r2SCAN + T-matrix and Boltzmann transport gives substitutional H in diamond (carbon) (1×10²⁰ cm⁻³ neutral defects, each with 1 unpaired electron and hydrogen relaxed off-center) (remark: this method missed its lab check; leaves out scattering by the defect's spin or reorientation) a mode-averaged phonon scattering rate at 4 THz due solely to defect-induced mass disorder of 0.034 ns⁻¹, a mode-averaged phonon scattering rate at 6 THz due solely to defect-induced mass disorder of 0.17 ns⁻¹, a mode-averaged phonon scattering rate at 8 THz due solely to defect-induced mass disorder of 0.51 ns⁻¹, a mode-averaged phonon scattering rate at 12 THz due solely to defect-induced mass disorder of 2.4 ns⁻¹, a mode-averaged phonon scattering rate at 16 THz due solely to defect-induced mass disorder of 8.1 ns⁻¹ and a mode-averaged phonon scattering rate at 24 THz due solely to defect-induced mass disorder of 37 ns⁻¹.
HSE06 (partly with r2SCAN force constants) + T-matrix and Boltzmann transport gives substitutional W on the Al site in aluminum nitride (+3 charge state, 1 × 10²⁰ defects per cm³, excluding phonon scattering by free carriers) (remark: the same calculation in r2SCAN missed its lab check on dopants that give free carriers) a mode-averaged phonon scattering rate at 2 THz due solely to defect-induced mass disorder of 7.4 ns⁻¹, a mode-averaged phonon scattering rate at 3 THz due solely to defect-induced mass disorder of 130 ns⁻¹, a mode-averaged phonon scattering rate at 4 THz due solely to defect-induced mass disorder of 530 ns⁻¹, a mode-averaged phonon scattering rate at 6 THz due solely to defect-induced mass disorder of 87 ns⁻¹, a mode-averaged phonon scattering rate at 8 THz due solely to defect-induced mass disorder of 58 ns⁻¹ and a mode-averaged phonon scattering rate at 12 THz due solely to defect-induced mass disorder of 76 ns⁻¹.
PBEsol (partly with r2SCAN force constants) + T-matrix and Boltzmann transport predicts that substitutional Sb on the Ga site in corundum-type gallium oxide (N_defect = 1E+20 cm-3, zero defect charge) (remark: the same calculation in r2SCAN missed its lab check) has a mode-averaged phonon scattering rate at 1.5 THz due solely to defect-induced mass disorder of 0.19 ns⁻¹, a mode-averaged phonon scattering rate at 2 THz due solely to defect-induced mass disorder of 0.79 ns⁻¹, a mode-averaged phonon scattering rate at 3 THz due solely to defect-induced mass disorder of 12 ns⁻¹, a mode-averaged phonon scattering rate at 4 THz due solely to defect-induced mass disorder of 31 ns⁻¹, a mode-averaged phonon scattering rate at 6 THz due solely to defect-induced mass disorder of 24 ns⁻¹ and a mode-averaged phonon scattering rate at 8 THz due solely to defect-induced mass disorder of 21 ns⁻¹.
HSE06 (partly with r2SCAN force constants) + T-matrix and Boltzmann transport predicts that substitutional Si on the N site in gallium nitride (-1 charge state, 1 × 10²⁰ defects per cm³, excluding phonon scattering by free carriers) (remark: the same calculation in r2SCAN missed its lab check on dopants that give free carriers; the change in the bonds probably reaches beyond the atoms calculated) has a mode-averaged phonon scattering rate at 1 THz due solely to defect-induced mass disorder of 0.0017 ns⁻¹, a mode-averaged phonon scattering rate at 1.5 THz due solely to defect-induced mass disorder of 0.0087 ns⁻¹, a mode-averaged phonon scattering rate at 2 THz due solely to defect-induced mass disorder of 0.028 ns⁻¹, a mode-averaged phonon scattering rate at 3 THz due solely to defect-induced mass disorder of 0.14 ns⁻¹, a mode-averaged phonon scattering rate at 4 THz due solely to defect-induced mass disorder of 0.58 ns⁻¹ and a mode-averaged phonon scattering rate at 6 THz due solely to defect-induced mass disorder of 0.82 ns⁻¹.
r2SCAN + T-matrix and Boltzmann transport predicts that Cr on Zn's site in ZnInGaO4 [R3m] (ordered model, charge +2, 2 unpaired electrons, no free-carrier scattering, 1e20 defects/cm³) (remark: this method missed its lab check on dopants that give free carriers; leaves out scattering by the defect's spin or reorientation; the real, disordered material conducts heat much less well) has a mode-averaged phonon scattering rate at 0.5 THz due solely to defect-induced mass disorder of 0.00022 ns⁻¹, a mode-averaged phonon scattering rate at 1 THz due solely to defect-induced mass disorder of 0.0036 ns⁻¹, a mode-averaged phonon scattering rate at 1.5 THz due solely to defect-induced mass disorder of 0.020 ns⁻¹, a mode-averaged phonon scattering rate at 2 THz due solely to defect-induced mass disorder of 0.083 ns⁻¹, a mode-averaged phonon scattering rate at 3 THz due solely to defect-induced mass disorder of 1.2 ns⁻¹ and a mode-averaged phonon scattering rate at 4 THz due solely to defect-induced mass disorder of 3.9 ns⁻¹.
HSE06 (partly with r2SCAN force constants) + T-matrix and Boltzmann transport gives substitutional Al on the Si site in zinc blende GeSi (modeled as ordered, q = -1 defects at 1E20/cm³, no phonon scattering by electrons or holes) (remark: the same calculation in r2SCAN missed its lab check on dopants that give free carriers; the change in the bonds probably reaches beyond the atoms calculated; the real, disordered material conducts heat much less well) a mode-averaged phonon scattering rate at 0.5 THz due solely to defect-induced mass disorder of 2.2e-06 ns⁻¹, a mode-averaged phonon scattering rate at 1 THz due solely to defect-induced mass disorder of 3.7e-05 ns⁻¹, a mode-averaged phonon scattering rate at 1.5 THz due solely to defect-induced mass disorder of 0.00021 ns⁻¹, a mode-averaged phonon scattering rate at 2 THz due solely to defect-induced mass disorder of 0.00085 ns⁻¹, a mode-averaged phonon scattering rate at 3 THz due solely to defect-induced mass disorder of 0.011 ns⁻¹ and a mode-averaged phonon scattering rate at 4 THz due solely to defect-induced mass disorder of 0.012 ns⁻¹.
PBEsol (partly with r2SCAN force constants) + T-matrix and Boltzmann transport gives Sr on Si's site in 3C-SiC [F-43m] (charge +2, 2 unpaired electrons, no free-carrier scattering, 1e20 defects/cm³) (remark: the same calculation in r2SCAN missed its lab check on dopants that give free carriers; leaves out scattering by the defect's spin or reorientation; from a small supercell, whose images affect the defect strongly) a mode-averaged phonon scattering rate at 2 THz due solely to defect-induced mass disorder of 0.41 ns⁻¹, a mode-averaged phonon scattering rate at 3 THz due solely to defect-induced mass disorder of 2.9 ns⁻¹, a mode-averaged phonon scattering rate at 4 THz due solely to defect-induced mass disorder of 17 ns⁻¹, a mode-averaged phonon scattering rate at 6 THz due solely to defect-induced mass disorder of 260 ns⁻¹, a mode-averaged phonon scattering rate at 8 THz due solely to defect-induced mass disorder of 86 ns⁻¹ and a mode-averaged phonon scattering rate at 12 THz due solely to defect-induced mass disorder of 55 ns⁻¹.
r2SCAN + T-matrix and Boltzmann transport gives substitutional Pd on the In site in cubic indium oxide (indium site of S6 point symmetry, charge q = +1, scattering from mobile carriers omitted, [defect] = 1 × 10²⁶ m⁻³) (remark: this method missed its lab check on dopants that give free carriers) a mode-averaged phonon scattering rate at 0.5 THz due solely to defect-induced mass disorder of 8.4e-05 ns⁻¹, a mode-averaged phonon scattering rate at 1 THz due solely to defect-induced mass disorder of 0.0014 ns⁻¹, a mode-averaged phonon scattering rate at 1.5 THz due solely to defect-induced mass disorder of 0.0075 ns⁻¹, a mode-averaged phonon scattering rate at 2 THz due solely to defect-induced mass disorder of 0.029 ns⁻¹, a mode-averaged phonon scattering rate at 3 THz due solely to defect-induced mass disorder of 0.47 ns⁻¹ and a mode-averaged phonon scattering rate at 4 THz due solely to defect-induced mass disorder of 0.54 ns⁻¹.